- hexagonal Co7Pd (P-6m2, #187): r²SCAN mean atomic volume 11.3 Å³/atom